Computed values

Np2UCs2S6 (C2/m) was studied in r2SCAN+rVV10, where its me* along a equals 0.82 m_e, its electron m* (∥ b) equals 1.2 m_e and its conduction-band effective mass normal to the (001) plane equals 29 m_e. RbCdPdBr6 (C2) was studied in r2SCAN+rVV10, where its electron m* (∥ b) equals 12 m_e, its electron effective mass at 11° from the normal to the bc plane equals 14 m_e and its electron effective mass me* at 11° from c equals 24 m_e. Within r2SCAN+rVV10, NpBi2Cs3Se6 (C2/m) is found to have an electron effective mass in a direction tilted 5 degrees from the a axis of 0.42 m_e, an electron m* (∥ b) of 0.49 m_e and an electron effective mass along a direction 5° from the reciprocal axis c* of 4.6 m_e. GeSi (C2/m) was studied in DFT-r2SCAN, where its electron effective mass along an axis tilted 28 degrees from [10−1] equals 0.23 m_e, its electron m* (∥ b) equals 0.33 m_e and its electron effective mass along an axis tilted 15 degrees from [101] equals 0.72 m_e. NiAgRbF6 (P312) was studied in r2SCAN+U, where its in-plane electron effective mass m*ab equals 8.4 m_e. CuTlF5 (C2/c) was studied in DFT-r2SCAN, where its electron effective mass me* at 5° from c equals 5.2 m_e, its electron m* (∥ b) equals 14 m_e and its electron effective mass at 5° from the normal to the bc plane equals 27 m_e. Within DFT-r2SCAN, M'-fergusonite TaHoO4 is found to have an electron effective mass me* at 36° from c of 1.3 m_e, an electron effective mass at 36° from the normal to the bc plane of 2.5 m_e and an electron m* (∥ b) of 2.7 m_e. Within DFT-r2SCAN, TiFeNaTe3 (P-1) is found to have an electron effective mass in a direction tilted 3 degrees from the a axis of 0.86 m_e, an electron effective mass at 3° from the b axis of 2.1 m_e and an electron effective mass along a direction 2° from the reciprocal axis c* of 16 m_e. AgCuSr2As2 (P-6m2) was studied in DFT-r2SCAN, where its in-plane electron effective mass m*ab equals 0.043 m_e and its me* along c equals 0.37 m_e. Within r2SCAN+rVV10, C17H12F12N12 (I-4) is found to have a me* along c of 24 m_e. Within r2SCAN+rVV10, C13H16O4S (P21) is found to have an electron effective mass at 18° from the normal to the bc plane of 3.6 m_e, an electron m* (∥ b) of 8.3 m_e and an electron effective mass me* at 18° from c of 13 m_e. Na2AgAcCl6 (R3) was studied in r2SCAN+rVV10, where its in-plane electron effective mass m*ab equals 0.45 m_e and its me* along c equals 0.47 m_e. Within DFT-r2SCAN, TiYCe2N5 (Cmc2_1) is found to have a me* along c of 3.6 m_e and a me* along a of 3.9 m_e. Within r2SCAN+rVV10, C3H4CdIN3S (P2_1/c) is found to have an electron effective mass in a direction tilted 8 degrees from the a axis of 1.9 m_e, an electron effective mass along a direction 8° from the reciprocal axis c* of 4.7 m_e and an electron m* (∥ b) of 20 m_e. CrSr5N5 (C2/m) was studied in DFT-r2SCAN, where its electron m* (∥ b) equals 0.62 m_e, its electron effective mass along a direction 6° from the reciprocal axis c* equals 0.90 m_e and its electron effective mass in a direction tilted 6 degrees from the a axis equals 1.6 m_e. Hf2Ba3Se7 (I4/mmm) was studied in r2SCAN+rVV10, where its in-plane electron effective mass m*ab equals 0.17 m_e.